First-principles data

Compound	Symmetry	Theory	Result
Mg3Ni4As4	Immm	r²SCAN	mean Bader basin volume (Mg) 5.8 Å³; mean Bader basin volume (Ni) 13.5 Å³; mean Bader basin volume (As) 23.0 Å³
BaRuRhGe2	I-4m2	r²SCAN	mean Bader basin volume (Ba) 25.7 Å³; mean Bader basin volume (Ru) 19.9 Å³; mean Bader basin volume (Rh) 20.0 Å³; mean Bader basin volume (Ge) 20.1 Å³
LaMg2MnH8	P-3m1	r²SCAN	mean Bader basin volume (La) 20.8 Å³; mean Bader basin volume (Mg) 5.5 Å³; mean Bader basin volume (Mn) 11.6 Å³; mean Bader basin volume (H) 8.4 Å³
LaPdSi2	Cmcm	r²SCAN	mean Bader basin volume (La) 21.5 Å³; mean Bader basin volume (Pd) 20.4 Å³; mean Bader basin volume (Si) 18.5 Å³
CuZnCr4Se8	F-43m	r²SCAN	mean Bader basin volume (Cu) 15.2 Å³; mean Bader basin volume (Zn) 14.7 Å³; mean Bader basin volume (Cr) 10.6 Å³; mean Bader basin volume (Se) 26.7 Å³
Y2Pd4CuSb3	P-4m2	r²SCAN	mean Bader basin volume (Y) 17.1 Å³; mean Bader basin volume (Pd) 21.0 Å³; mean Bader basin volume (Cu) 15.1 Å³; mean Bader basin volume (Sb) 23.9 Å³
Ca3PdAg3	C2/m	r²SCAN	mean Bader basin volume (Ca) 15.4 Å³; mean Bader basin volume (Pd) 27.5 Å³; mean Bader basin volume (Ag) 32.4 Å³
KHgICl2	P2_1/m	r2SCAN+rVV10	mean Bader basin volume (K) 22.7 Å³; mean Bader basin volume (Hg) 24.9 Å³; mean Bader basin volume (I) 55.4 Å³; mean Bader basin volume (Cl) 31.7 Å³
SrCu4Sn12	Im-3	r²SCAN	mean Bader basin volume (Sr) 20.6 Å³; mean Bader basin volume (Cu) 16.5 Å³; mean Bader basin volume (Sn) 27.1 Å³
Au2Ga	Cmc21	r²SCAN	mean Bader basin volume (Au) 19.6 Å³; mean Bader basin volume (Ga) 12.4 Å³
C15H17N3O	P-1	r2SCAN+rVV10	mean Bader basin volume (C) 9.2 Å³; mean Bader basin volume (H) 5.9 Å³; mean Bader basin volume (O) 17.3 Å³; mean Bader basin volume (N) 14.8 Å³
Hf2OsH2	I4/mmm	r²SCAN	mean Bader basin volume (Hf) 12.7 Å³; mean Bader basin volume (Os) 23.9 Å³; mean Bader basin volume (H) 5.9 Å³